## cubic InAl₃P₄ in P4̄3m, Cd-for-Al substitution (Cd_Al), alloy with ordered site occupancies
DD-RSH-CAM results
remark: a charge may not be stable; this method missed its lab check on levels
zero phonon line (electron capture at charge 0): 2.12 eV
relaxation energy (electron capture at charge 0): 0.16 eV
mean phonon energy (electron capture at charge 0): 34 meV
lower bound on the Huang Rhys factor (electron capture at charge 0): 4.8
classical barrier to nonradiative capture (electron capture at charge 0): 5.87 eV
emission peak if radiative (electron capture at charge 0): 1.96 eV

## amorphous Ga-Zn oxide (Ga:Zn = 1:2), H atom (neighbours Ga at 1.57 Å (which has 3 O); nearest O at 2.80 and 2.81 Å) at interstitial H (charge -1; as H on metal; nearest metals Ga at 1.6 Å, Zn at 2.9 Å, Zn at 3.1 Å, Ga at 3.2 Å and Zn at 3.4 Å)
LAK on r2SCAN geometries results
remark: such values missed their lab check, which had only other elements; a learned potential made the glass; usually not the lowest form at this charge
quadrupole coupling C_Q of ²H: 0.076 MHz
field-gradient asymmetry η: 0.03

## V_O–F pair near the monoclinic HfO₂(001)/amorphous SiO₂ heterointerface, distance to interface 2 = 0.8 Å, in m-HfO₂
TASK results
remark: one site in one model; shallow levels aren't counted; includes a wider rearrangement of the stack
stable charge with the Fermi level at the VBM of monoclinic HfO2: 1 e
stable charge with the Fermi level at the CBM of monoclinic HfO2: -1 e

## c-diindium trioxide, N interstitial defect (Nᵢ), net magnetization 1 μB (q = +2), 2 μB (q = +1)
HISS results
mass-weighted displacement ΔQ between the charge states (+2/+1): 7.88 amu^½ Å
largest displacement of an atom between the charge states (+2/+1): 1.07 Å